Calculated properties

a-InGaZnO<sub>4</sub> (cooling rate 270 K/ps), hydroxyl's H at interstitial H (charge +1)
functional: r²SCAN
remark: such values missed their lab check, which had only other elements; a learned potential made the glass; some sites include a lasting rearrangement of the glass
size of the quadrupole coupling C_Q of ²H (mean over the 6 sites where its O is bonded to 1 In, 1 Ga and 1 Zn): 0.235 MHz
arithmetic mean of the ²H C_Q magnitudes at the 5 sites where the O carrying the H is bound to 1 In and 2 Zn: 0.244 MHz

amorphous 3:2:1 indium-gallium-zinc oxide, hydroxyl's H at interstitial H (charge +1)
functional: LAK on r2SCAN geometries
remark: such values missed their lab check, which had only other elements; a learned potential made the glass; some sites include a lasting rearrangement of the glass
²H C_Q magnitude (mean of 8 sites): 0.239 MHz
min abs(C_Q) for ²H over 8 sites: 0.149 MHz
largest absolute ²H quadrupole coupling constant C_Q among 8 sites: 0.284 MHz
²H C_Q magnitude std. dev. (1σ, 8 sites): 0.041 MHz

amorphous 1:2:1 indium-gallium-zinc oxide, H on metal at an O vacancy holding one H (charge +1)
functional: r²SCAN
remark: such values missed their lab check, which had only other elements; a learned potential made the glass; some sites include a lasting rearrangement of the glass
²H C_Q magnitude (mean of 12 sites): 0.067 MHz
min abs(C_Q) for ²H over 12 sites: 0.044 MHz
largest absolute ²H quadrupole coupling constant C_Q among 12 sites: 0.089 MHz
²H C_Q magnitude std. dev. (1σ, 12 sites): 0.015 MHz

amorphous 3:1:1 indium-gallium-zinc oxide, hydroxyl's H at interstitial H (charge +1)
functional: HSE06 on r2SCAN geometries
remark: such values missed their lab check, which had only other elements; a learned potential made the glass; some sites include a lasting rearrangement of the glass
²H C_Q magnitude (mean of 16 sites): 0.253 MHz
min abs(C_Q) for ²H over 16 sites: 0.178 MHz
largest absolute ²H quadrupole coupling constant C_Q among 16 sites: 0.302 MHz
²H C_Q magnitude std. dev. (1σ, 16 sites): 0.038 MHz

amorphous In-Ga-Zn oxide (In:Ga:Zn = 1:1:2), hydroxyl's H at interstitial H (charge +1)
functional: HSE06 on r2SCAN geometries
remark: such values missed their lab check, which had only other elements; a learned potential made the glass; some sites include a lasting rearrangement of the glass
²H C_Q magnitude (mean of 23 sites): 0.246 MHz
min abs(C_Q) for ²H over 23 sites: 0.155 MHz
largest absolute ²H quadrupole coupling constant C_Q among 23 sites: 0.309 MHz
²H C_Q magnitude std. dev. (1σ, 23 sites): 0.046 MHz
arithmetic mean of the ²H C_Q magnitudes at the 4 sites where the O carrying the H is bound to 1 Ga and 1 Zn: 0.244 MHz
arithmetic mean of the ²H C_Q magnitudes at the 5 sites where the O carrying the H is bound to 2 In and 1 Zn: 0.247 MHz

amorphous 1:4:1 indium-gallium-zinc oxide, H on metal at an O vacancy holding one H (charge -1; with two electrons trapped on metals)
functional: HSE06 on r2SCAN geometries
remark: such values missed their lab check, which had only other elements; a learned potential made the glass; some sites may ionize in a larger cell; some sites include a lasting rearrangement of the glass; most sites are probably less stable than at charge +1
²H C_Q magnitude (mean of 6 sites): 0.076 MHz
min abs(C_Q) for ²H over 6 sites: 0.060 MHz
largest absolute ²H quadrupole coupling constant C_Q among 6 sites: 0.087 MHz
²H C_Q magnitude std. dev. (1σ, 6 sites): 0.009 MHz

In-Zn-O in the amorphous phase (In:Zn at. ratio 1:1), H on metal at an O vacancy holding one H (charge +1)
functional: r²SCAN
remark: such values missed their lab check, which had only other elements; a learned potential made the glass; some sites include a lasting rearrangement of the glass
²H C_Q magnitude (mean of 12 sites): 0.045 MHz
min abs(C_Q) for ²H over 12 sites: 0.025 MHz
largest absolute ²H quadrupole coupling constant C_Q among 12 sites: 0.071 MHz
²H C_Q magnitude std. dev. (1σ, 12 sites): 0.013 MHz

amorphous 2:1:1 indium-gallium-zinc oxide, H on metal at an O vacancy holding two H (charge 0)
functional: LAK on r2SCAN geometries
remark: such values missed their lab check, which had only other elements; a learned potential made the glass; some sites include a lasting rearrangement of the glass
²H C_Q magnitude (mean of 12 sites): 0.061 MHz
min abs(C_Q) for ²H over 12 sites: 0.027 MHz
largest absolute ²H quadrupole coupling constant C_Q among 12 sites: 0.092 MHz
²H C_Q magnitude std. dev. (1σ, 12 sites): 0.023 MHz

amorphous In2O3, H on metal at interstitial H (charge -1)
functional: r²SCAN
remark: such values missed their lab check, which had only other elements; a learned potential made the glass; some sites include a lasting rearrangement of the glass; most sites probably have a lower form
²H C_Q magnitude (mean of 16 sites): 0.052 MHz
min abs(C_Q) for ²H over 16 sites: 0.025 MHz
largest absolute ²H quadrupole coupling constant C_Q among 16 sites: 0.084 MHz
²H C_Q magnitude std. dev. (1σ, 16 sites): 0.018 MHz

amorphous Ga-Zn oxide (Ga:Zn = 1:2), H on metal at an O vacancy holding one H (charge -1; with two electrons trapped on metals)
functional: HSE06 on r2SCAN geometries
remark: such values missed their lab check, which had only other elements; a learned potential made the glass; some sites may ionize in a larger cell; some sites include a lasting rearrangement of the glass; most sites are probably less stable than at charge +1
²H C_Q magnitude (mean of 5 sites): 0.072 MHz
min abs(C_Q) for ²H over 5 sites: 0.052 MHz
largest absolute ²H quadrupole coupling constant C_Q among 5 sites: 0.092 MHz
²H C_Q magnitude std. dev. (1σ, 5 sites): 0.019 MHz

amorphous 4:1:1 indium-gallium-zinc oxide, H on metal at an O vacancy holding one H (charge -1; with two electrons trapped on metals)
functional: HSE06 on r2SCAN geometries
remark: such values missed their lab check, which had only other elements; a learned potential made the glass; most sites may ionize in a larger cell; some sites aren't minima in HSE06; some sites include a lasting rearrangement of the glass; most sites are probably less stable than at charge +1
²H C_Q magnitude (mean of 10 sites): 0.061 MHz
min abs(C_Q) for ²H over 10 sites: 0.029 MHz
largest absolute ²H quadrupole coupling constant C_Q among 10 sites: 0.096 MHz
²H C_Q magnitude std. dev. (1σ, 10 sites): 0.021 MHz

Ga-Zn-O in the amorphous phase (Ga:Zn at. ratio 2:1), hydroxyl's H at interstitial H (charge +1)
functional: HSE06 on r2SCAN geometries
remark: such values missed their lab check, which had only other elements; a learned potential made the glass; some sites include a lasting rearrangement of the glass
²H C_Q magnitude (mean of 6 sites): 0.187 MHz
min abs(C_Q) for ²H over 6 sites: 0.107 MHz
largest absolute ²H quadrupole coupling constant C_Q among 6 sites: 0.242 MHz
²H C_Q magnitude std. dev. (1σ, 6 sites): 0.050 MHz